{"compound": "unmodified copper (111)", "system": "ordered monolayer of the thiol C12H26S (R-SH → RS* + ½ H2, R = dodecyl), grafting density 4.55 molecules/nm², 1 per simulation cell", "method": "rev-vdW-DF2", "remark": "not checked against measurements", "substrate workfunction (WF) before SAM deposition [eV]": 5.08}